First-principles data

Q: What does rev-vdW-DF2 give for a two-dimensional (2D) nanosheet of Mo2S3Se [P21/m] (1-layer slab)?
A: The mean electron mass is 0.53 m_e.

Q: What does GGA-PBEsol give for zircon-type YPO4?
A: The mean electron mass is 1.44 m_e.

Q: What does GGA-PBE give for CsRbGa2S4 [C2]?
A: The mean electron mass is 0.33 m_e.

Task: estimate the GGA-PBEsol result for Al8As3PSb4 [I-4m2].
Answer: mean electron mass 0.15 m_e